Within LC-ωPBE, Ga6NP4As (P3m1, No. 156) is found to have a computed smallest valence-to-conduction band gap at the same k-point of 4.706 eV.
YScIn2N4 (P4/mmm) was studied in hybrid DFT (HSE06), where its computed smallest valence-to-conduction band gap at the same k-point equals 1.182 eV, its shear modulus (VRH average) equals 122.1 GPa, its E_VRH equals 300.8 GPa, its elastic modulus C11 equals 325.3 GPa, its elastic modulus C12 equals 118.4 GPa and its elastic modulus C13 equals 120.4 GPa.
cesium calcium iodide (Cmcm, No. 63) (same cell size and shape as CsPbI3) was studied in RS-DDH, where its computed smallest valence-to-conduction band gap at the same k-point equals 5.773 eV.
Within hybrid DFT (HSE06), Sn2Ge2Se3Te (Pm, No. 6) (uniaxial [010] strain of +4.5%, laterally clamped) is found to have a computed smallest valence-to-conduction band gap at the same k-point of 1.092 eV.
Within DFT-PBEsol, Ca3PBr3 (Pm-3m, No. 221) (under uniaxial strain of -0.5% in the [001] direction) is found to have a computed smallest valence-to-conduction band gap at the same k-point of 1.488 eV.
Within r2SCAN+D3(BJ), BFCl2 (Cmcm, No. 63) is found to have a computed smallest valence-to-conduction band gap at the same k-point of 5.922 eV.
Within v2-sregTM, InSnI2Br (Cm) is found to have a computed smallest valence-to-conduction band gap at the same k-point of 1.518 eV.
Within TPSS, Sr2LiNS (P4/mmm, No. 123) is found to have a computed smallest valence-to-conduction band gap at the same k-point of 0.501 eV.
Within HISS, Ga3AlPN3 (Pm) (-0.8% uniaxial strain along [100]) is found to have a computed smallest valence-to-conduction band gap at the same k-point of 1.428 eV, a strain energy of 0.842 meV atom⁻¹ and a uniaxial stress (+ tensile, − compressive) of -2.611 GPa.
AuCd2AlS4 (I-42m) was studied in hybrid DFT (HSE06), where its computed smallest valence-to-conduction band gap at the same k-point equals 1.838 eV.
Within TPSSh, CdLiRbS2 (P3m1, No. 156) (same cell size and shape as CsLiCdS2) is found to have a computed smallest valence-to-conduction band gap at the same k-point of 2.366 eV.
Within vdW-DF-cx, cubic distrontium silicide (Fm-3m, No. 225) (+1.6% (001) biaxial strain) is found to have a computed smallest valence-to-conduction band gap at the same k-point of 0.867 eV.